First-principles data

r2SCAN+rVV10 run on ordered LiSr₀.₅Ca₀.₅H₃ in #123 finished: formation energy = -0.6 eV/atom